DFT results

According to hybrid DFT (HSE06), interstitial Au (Au_{i}) in stibnite Sb2S3 has a nearest-neighbor Au-S distance (charge state +3) of 2.32 Å, a nearest-neighbor Au-S distance (charge state +1) of 2.28 Å and a nearest-neighbor Au-S distance (charge state -1) of 2.55 Å.